## In2Ti6N (space group #139)
DFT-r2SCAN results
field gradient Vzz (In): -0.02 ×10²¹ V/m²
field gradient Vzz (N): -0.36 ×10²¹ V/m²
field gradient's asymmetry (N): 0.00
quadrupole coupling size (N): 0.178 MHz
highest NQR line (N): 0.134 MHz

## Al5Zn2Zr (space group #139)
DFT-r2SCAN results
field gradient Vzz (Zr): -0.90 ×10²¹ V/m²
field gradient's asymmetry (Zr): 0.00
quadrupole coupling size (Zr): 3.85 MHz
highest NQR line (Zr): 1.15 MHz
field gradient Vzz (Zn): -1.04 ×10²¹ V/m²
field gradient's asymmetry (Zn): 0.00

## Ba2Cu2CmNbO8 (space group #123)
r2SCAN+U results
field gradient Vzz (Ba): 3.54 ×10²¹ V/m²
field gradient's asymmetry (Ba): 0.00
quadrupole coupling size (Ba): 20.2 MHz
highest NQR line (Ba): 10.1 MHz
field gradient Vzz (Cu): -12.6 ×10²¹ V/m²
field gradient's asymmetry (Cu): 0.01

## Zn2AsO5H (space group #58)
DFT-r2SCAN results
field gradient Vzz (H): 4.23 ×10²¹ V/m²
field gradient's asymmetry (H): 0.02
quadrupole coupling size (H): 0.292 MHz
highest NQR line (H): 0.221 MHz
field gradient Vzz (As): -1.80 ×10²¹ V/m²
field gradient's asymmetry (As): 0.99

## LaPtGa2Ge (space group I4mm)
DFT-r2SCAN results
field gradient Vzz (La): 4.56 ×10²¹ V/m²
field gradient's asymmetry (La): 0.00
quadrupole coupling size (La): 22.7 MHz
highest NQR line (La): 4.87 MHz
field gradient Vzz (Ga): 11.2 ×10²¹ V/m²
field gradient's asymmetry (Ga): 0.33

## Ga9Pd2Mg3 (space group #71)
DFT-r2SCAN results
field gradient Vzz (Pd): 1.86 ×10²¹ V/m²
field gradient's asymmetry (Pd): 0.23
quadrupole coupling size (Pd): 29.6 MHz
highest NQR line (Pd): 8.80 MHz

## MnCs2Se2 (space group #72)
r2SCAN+rVV10 results
field gradient Vzz (Cs): -4.29 ×10²¹ V/m²
field gradient's asymmetry (Cs): 0.20
quadrupole coupling size (Cs): 0.356 MHz
highest NQR line (Cs): 0.076 MHz
field gradient Vzz (Mn): -1.73 ×10²¹ V/m²
field gradient's asymmetry (Mn): 0.27

## TlMnSbCl6 (space group P312)
r2SCAN+U+rVV10 results
field gradient Vzz (Sb): 0.56 ×10²¹ V/m²
field gradient's asymmetry (Sb): 0.02
quadrupole coupling size (Sb): 7.41 MHz
highest NQR line (Sb): 2.22 MHz
field gradient Vzz (Cl): -8.45 ×10²¹ V/m²
field gradient's asymmetry (Cl): 0.91

## La2Pd4Al3Si (space group P-4m2)
DFT-r2SCAN results
field gradient Vzz (La): 3.63 ×10²¹ V/m²
field gradient's asymmetry (La): 0.22
quadrupole coupling size (La): 18.1 MHz
highest NQR line (La): 3.86 MHz
field gradient Vzz (Si): -2.16 ×10²¹ V/m²
field gradient's asymmetry (Si): 0.00

## HgPb3O3 (space group #148)
r2SCAN+rVV10 results
field gradient Vzz (Pb): -44.7 ×10²¹ V/m²
field gradient's asymmetry (Pb): 0.43
field gradient Vzz (O): -4.12 ×10²¹ V/m²
field gradient's asymmetry (O): 0.55
quadrupole coupling size (O): 2.55 MHz
highest NQR line (O): 0.727 MHz

## C9H8BrIOSe (space group #4)
r2SCAN+rVV10 results
field gradient Vzz (I): 104 ×10²¹ V/m²
field gradient's asymmetry (I): 0.03
quadrupole coupling size (I): 1726 MHz
highest NQR line (I): 518 MHz
field gradient Vzz (Br): 72.7 ×10²¹ V/m²
field gradient's asymmetry (Br): 0.08

## AlZnCu2S4 (space group #121)
DFT-r2SCAN results
field gradient Vzz (Cu): 1.60 ×10²¹ V/m²
field gradient's asymmetry (Cu): 0.00
quadrupole coupling size (Cu): 8.49 MHz
highest NQR line (Cu): 4.25 MHz
field gradient Vzz (Zn): 0.69 ×10²¹ V/m²
field gradient's asymmetry (Zn): 0.00